Calculated properties

We ran BEEF-vdW on Zr3IrGa5 (P-62m) and found that its density of states within about 0.2 eV of the Fermi energy is 0.403 states/eV per atom.
When the (100) surface of La2Cr2CSi2 (I4/mmm) (4.0 Å film) is calculated with r²SCAN, the density of states within about 0.2 eV of the Fermi energy is 0.221 states/eV per atom, the degree of spin polarisation around E<sub>F</sub> is 98.77 % and the maximum local spin moment is 3.039 μB.
We ran vdW-DF-C09 on the (101) surface plane of tetragonal RhNb<sub>2</sub> (I4/mcm) (10.0 Å film) and found that its density of states within about 0.2 eV of the Fermi energy is 1.185 states/eV per atom.
When the (001) surface plane of tetragonal Pd<sub>2</sub>Mg<sub>4</sub>Ca (P4<sub>2</sub>/mnm) (11.0 Å film) is calculated with r2SCAN+rVV10, the density of states within about 0.2 eV of the Fermi energy is 0.472 states/eV per atom.
When a (100)-oriented film of InPt<sub>2</sub>Ti<sub>2</sub> (about 7 Å thick (on the ordered crystal's own axes)) is calculated with HSEsol, the density of states within about 0.2 eV of the Fermi energy is 0.583 states/eV per atom.
When a (0001)-oriented film of Al<sub>4</sub>Ir<sub>2</sub>Mn (about 13 Å thick (on the ordered crystal's own axes)) is calculated with GGA-PBEsol, the density of states within about 0.2 eV of the Fermi energy is 0.493 states/eV per atom, the degree of spin polarisation around E<sub>F</sub> is -43.51 % and the maximum local spin moment is 3.034 μB.
We ran LDA on the (111) surface plane of cubic Pd<sub>3</sub>V (Pm-3m) (4.4 Å film) and found that its density of states within about 0.2 eV of the Fermi energy is 1.270 states/eV per atom, its degree of spin polarisation around E<sub>F</sub> is 38.29 % and its maximum local spin moment is 1.443 μB.
We ran GGA-PBEsol on the (110) surface plane of tetragonal Al<sub>5</sub>AgCo<sub>4</sub> (P4/mmm) (8.0 Å film) and found that its density of states within about 0.2 eV of the Fermi energy is 0.620 states/eV per atom.